Simulation summary

We ran DFT (r2SCAN) on hexagonal calcium rhodium platinum boride (Ca$_2$Rh$_6$Pt$_3$B$_6$) [#191] and found that its ρ$_{calc}$ is 9.48 g/cm3, its energy relative to competing phases is 72 meV per atom, its E$_{coh}$ per atom is 5.92 eV atom⁻¹ and its electronic DOS g(E$_F$) is 0.33 per eV per atom.